MACE-MPA-0+D3(BJ) (machine-learned potential) gives Ba3In4O9 (R-3) a formation energy of -2.20 eV per atom.
LAK gives ScBN2 (R3m) (remark: doubtful: it includes the strain energy of another functional's geometry) a formation energy of -0.78 eV per atom.
DFT-PBEsol gives TiV3In2C2 (P3m1) a formation energy of -0.52 eV per atom.
DFT-PBEsol gives orthorhombic Nb5Pt (Cmmm, #65) a formation energy of -0.25 eV per atom.
In experiments on VS (B8, P63/mmc), the formation enthalpy is -188 kJ/mol (298 K). rSCAN gives VS (P-6m2) (remark: doubtful: it includes the strain energy of another functional's geometry) a formation energy of -1.03 eV per atom.
SevenNet-0 (machine-learned potential) predicts that ZnTiPt6 (P4/mmm) has a formation energy of -0.63 eV per atom.
DFT (LDA) predicts that tetragonal BaRhSi3 (I4mm, #107) has a formation energy of -0.63 eV per atom.
DFT-r2SCAN predicts that MgCdO2 (R3m) has a formation energy of -1.99 eV per atom.
RPA@r²SCAN gives cubic RuRhP (F-43m, #216) a formation energy of -0.47 eV per atom.
PET-OMAD-S (machine-learned potential) gives In3GaSb4 (I-42m) a formation energy of -0.08 eV per atom.
DFT-r2SCAN gives tetragonal ScTiAuGa (P4mm, #99) a formation energy of -0.57 eV per atom.
DFT (LDA) predicts that tetragonal Cu2GaScTe4 (I-4, #82) has a formation energy of -0.38 eV per atom.